First-principles data

| Crystal | System | Method | Remark | Result |
|---|---|---|---|---|
| AlH3(N(CH3)3) adsorbed on Al/Rh-terminated RhAl(110) precovered with 11.9 F per nm² | cell cross-section 1.01 nm^2 | rev-vdW-DF2 | the surface itself rearranges; the layer rearranges into a lower form than its reference; an adsorbed state may be short-lived; it may split as it lands; the layer has a lower arrangement that the search missed; may include a further rebuilding of the surface | d<sub>min</sub>(Al–Rh), adsorbate Al to surface Rh 2.53 Å; shortest adsorbate-surface Al-Al bond length 2.70 Å; d<sub>min</sub>(H–Al), adsorbate H to surface Al 1.69 Å; d<sub>min</sub>(H–Rh), adsorbate H to surface Rh 1.66 Å; length of the Al–N bond in the adsorbed state 1.99 Å; length of the C–N bond in the adsorbed state 1.50 Å |
| Al(CH<sub>3</sub>)<sub>3</sub> on Rh(111) + 2.5 Me-amd/nm² precoverage | 1.57 nm² cell, Me-amd: N,N'-dimethylacetamidinate | rev-vdW-DF2 | an adsorbed state may be short-lived | d<sub>min</sub>(Al–Rh), adsorbate Al to surface Rh 2.42 Å; d<sub>min</sub>(C–Rh), adsorbate C to surface Rh 2.17 Å; d<sub>max</sub>(Al-C) within the adsorbate 2.31 Å |